Computed values

I4/mmm MoSi2(101) on Pnma LaYO3(001); r2SCAN+rVV10; shortest distance across 1.71 Å; interface dipole 3.34 eV
film of TiSb₂(112) [I4/mcm] on GdGaO₃(110) [Pnma]; r2SCAN+rVV10 (remark: this method failed a lab check: work of separation); work of separation 1.38 J/m²
YN(100) [Fm3̄m] on top of ZnS(100) [F4̄3m]; r2SCAN+rVV10 with HSE06 band edges; valence offset (film less substrate) 0.89 eV; conduction offset (film less substrate) -1.45 eV
HgI₂/GeBi₂Te₄ bilayer; r2SCAN+rVV10 with HSE06 band edges (remark: this method failed a lab check: barrier for holes); hole barrier from the lower sheet into the upper 1.068 eV
film of MgAg(110) [Pm3̄m] on YScO₃(001) [Pnma]; r2SCAN+rVV10 (remark: this method failed a lab check: work of separation); work of separation 1.56 J/m²
F-43m CdSe(110) on I-42d ZnSnAs2(110); r2SCAN+rVV10 with HSE06 band edges (remark: not checked against measurements); valence offset (film less substrate) -0.90 eV; conduction offset (film less substrate) -0.15 eV
Nb₅Te₄(100) [I4/m] on top of LuNbO₄(010) [C2/c]; r2SCAN+rVV10 with HSE06 band edges (remark: this method failed a lab check: a barrier's change between two metals on one substrate); electron barrier 0.81 eV; hole barrier 4.39 eV
AuCu3 on InAlAs2(001); r2SCAN; interface energy 0.80 J/m²
amorphous Hf0.9Lu0.1O1.95 on monolayer MoTe2; dielectric-dependent PBE0 (remark: a learned potential made the glass; this method failed its lab check); calculated insulator gap 6.189 eV
Pnma LaLuO3(100) on F-43m GaAs(110); r2SCAN+rVV10 with HSE06 band edges; valence offset (film less substrate) -2.73 eV; conduction offset (film less substrate) 2.52 eV
film of TiN(100) [Fm3̄m] on Po(100) [Pm3̄m]; r2SCAN+rVV10; work of separation 1.17 J/m²; shortest distance across 3.01 Å; contact potential -1.73 eV
YGe(001) [Cmcm] on top of Cs₂PtCl₆(100) [Fm3̄m]; r2SCAN+rVV10 with HSE06 band edges (remark: this method failed a lab check: a barrier's change between two metals on one substrate); electron barrier 1.18 eV; hole barrier 1.97 eV